Formula  Symmetry  Theory  Result
cubic intermetallic ThCu4Au(111)  F-43m, No. 216  r2SCAN meta-GGA  r2SCAN energy change on adsorption of CH4 without dissociation -0.14 eV
NaCa2Mn2V3O12  I41/acd  r2SCAN+U  net magnetic moment μ 0.00 μB/atom